HISS run on 4H-silicon carbide (P6_3mc), pair made of a C self-interstitial and a C self-interstitial, net spin 0 μB at charge +2 and 1 μB at charge +1 (remark: such values missed their lab check) finished: relaxation energy in charge state +2, from the equilibrium geometry of charge state +1 = 0.60 eV, Huang-Rhys parameter for charge state +2, from the relaxed geometry of charge state +1 = 7.3, effective phonon energy at charge +2, +2/+1 configuration coordinate = 77 meV, relaxation energy in charge state +1, from the equilibrium geometry of charge state +2 = 0.79 eV, Huang-Rhys parameter for charge state +1, from the relaxed geometry of charge state +2 = 7.9, effective phonon energy at charge +1, +2/+1 configuration coordinate = 97 meV